DFT results

- W₂VS₄Se₂, 2D sheet: GGA-PBEsol net magnetization 0.00 μ_B/atom
- Ni8Zn5B4 (space group Cmmm): GGA-PBE V/N 10.4 A^3/atom
- monoclinic Sr₂SO₅ (space group C2/m): r²SCAN V/N 15.4 A^3/atom
- orthorhombic ScTaO₄ (space group Cmc2₁), (001)-plane biaxial strain: +3%: GGA-PBE calculated VBM–CBM gap 3.02 eV
- cubic Tl₃BiCl₆ (space group Fm3̄m): rSCAN directionally averaged hole effective mass (harmonic mean) 0.193 m_0
- In2Al8P5Sb5 (space group Cm), +4.5% uniaxial strain along [010], other dimensions held: HSE06@PBE calculated lowest direct bandgap 1.286 eV
- WTe3O12 (space group Pm), on the lattice of WMo3O12: rev-vdW-DF2 mean nearest-neighbour distance 1.879 Å, average distance from the Te site to its 5 nearest neighbors 1.959 Å
- tetragonal Sc₂InN₃ (space group I4/mmm), (001)-plane biaxial strain: -1%: PET-MAD-S 1.6 (machine-learned potential) (remark: without LO-TO splitting) maximum zone-center phonon frequency (no LO-TO splitting) 572 cm^-1
- MoW2NbC4 (space group Pmm2), at 5 GPa: GGA-PBEsol V/N 10.4 A^3/atom
- tetragonal InGa₂PAs₂ (space group I4̄m2): GGA-PBEsol calculated lowest direct bandgap 0.358 eV
- cubic ScCl₂ (space group Fm3̄m): rev-vdW-DF2 V/N 21.1 A^3/atom
- orthorhombic GaAlPSb (space group Pmm2): r2SCAN+rVV10 Voigt–Reuss–Hill shear modulus 41.04 GPa, VRH Young's modulus 103.0 GPa, ν_VRH 0.255, Vickers hardness (empirical model) 6.197 GPa, aggregate compressional wave velocity VP 5.410 km/s
- Zn6S4SeTe (space group P3m1): AM05 V/N 21.3 A^3/atom
- beta-Si₃N₄ (space group P6₃/m), pressurized to 3 GPa: PBE+D3(BJ) calculated lowest direct bandgap 4.397 eV [experiment: Si3N4 (γ, spinel, Fd-3m) at ambient pressure: band gap 5.05 eV (direct)]
- rhombohedral SrMgO₂ (space group R3̄m), pressurized to 4 GPa: GGA-PBE B0 121 GPa
- InSb-I: r²SCAN Vickers hardness (empirical model) 3.385 GPa, aggregate compressional wave velocity VP 3.622 km/s, transverse acoustic velocity vT in polycrystalline form 2.005 km/s, ΘD (elastic) 202.9 K [experiment: Knoop hardness 2.2 GPa, longitudinal speed of sound 3.7 km/s, transverse speed of sound 1.91 km/s (293 K), Debye temperature 200 K (zincblende, 0 K)]
- Fe3GaC (space group Pm-3m), spins ferromagnetic: GGA-PBE V/N 10.7 A^3/atom
- rhombohedral In₂GaAlO₆ (space group R3): HSE06@PBE calculated VBM–CBM gap 3.82 eV
- low quartz (SiO₂), under uniaxial strain of +1.5% in the [0001] direction: MACE-MPA-0 (machine-learned potential) ΔE vs. the undeformed cell 0.844 meV/atom, stress along the uniaxial loading direction (positive for tension) 1.364 GPa
- tetragonal Pb₂SnTiO₆ (space group P4mm): revPBE (remark: doubtful: it includes the strain energy of another functional's geometry) ΔEf -1.65 eV per atom
- rhombohedral Ga₂Al₃P₄As (space group R3m), in the In₂Al₃P₄As lattice: GGA-PBEsol mean nearest-neighbour distance 2.444 Å, average distance from the Ga site to its 4 nearest neighbors 2.459 Å
- orthorhombic Hf₂TiO₆ (space group Immm): SevenNet-0 (machine-learned potential) B0 233 GPa
- WMoTe₄, 2D sheet, ε_biax = +0.8% in plane: RPBE (remark: doubtful: the k-points may have missed a band edge, or a crossing of bands) E_vac − E_CBM 3.79 eV
- monoclinic Bi (space group C2/m): WC average DOS within approximately ±0.2 eV of the Fermi level 0.548 states/eV per atom